Simulation summary

At the transition-state theory on optB88-vdW//r²SCAN+rVV10 level, the reaction O-H* + SiMe3(OMe) → O-SiMe3* + MeOH (SiMe3(OMe) = methoxytrimethylsilane) on amorphous SiO2 with 4.1 OH/nm² (surface cell area 1.45 nm², p = 10 Pa) (remark: r2SCAN+rVV10 missed its lab check on sticking probabilities; one patch of a glass that a learned potential made; the slab has a lower form) shows an activation energy of the reaction from the adsorbed state, from the local Arrhenius slope at 250 °C of 1.53 eV, a log10 of the rate constant from the adsorbed state in s⁻¹ at 250 °C of -3.3, a log10 of the rate constant of the reverse reaction in s⁻¹ at 250 °C of -1.3 and a decadic logarithm of the reaction probability per incident molecule at 250 °C of -10.4.

At the transition-state theory on optB88-vdW//r²SCAN+rVV10 level, the reaction N-H* + Hf(NMe2)4 → N-Hf(NMe2)3* + HNMe2 (Hf(NMe2)4 = tetrakis(dimethylamido)hafnium) at a full inhibitor layer of hexafluoroacetylacetone (enol) (bound by Hhfac + NH2* → C5HO2F6* + NH3; 1.7 per nm²), less one molecule per cell, on a-Si3N4 with 4.3 NH2/nm² and 4.3 NH/nm² (surface cell area 1.16 nm², p = 10 Pa) (remark: not checked against measurements; its edge-sharing tetrahedra may be unusually reactive; one patch of a glass that a learned potential made; the slab has a lower form; with estimated vibrations) shows an activation energy of the reaction from the adsorbed state, from the local Arrhenius slope at 250 °C of 0.52 eV, a log10 of the rate constant from the adsorbed state in s⁻¹ at 250 °C of 5.7, a log10 of the rate constant of the reverse reaction in s⁻¹ at 250 °C of 8.4 and a decadic logarithm of the reaction probability per incident molecule at 250 °C of -1.7.